Calculations on an O atom (bonded to 2 In, 1 Ga and 1 Zn; 2.71 Å from the defect) at an O vacancy (charge 0; the missing O was bonded to 2 Ga and 1 Zn; nearest metals Ga at 2.1 Å, Ga at 2.4 Å, Zn at 2.6 Å, In at 3.6 Å and In at 3.6 Å) in InGaZnO₄ in a low-density amorphous state at 4.75 g/cm³ with LAK on r2SCAN geometries (remark: such values missed their lab check; a learned potential made the glass) yield a C_Q(¹⁷O) of -3.48 MHz.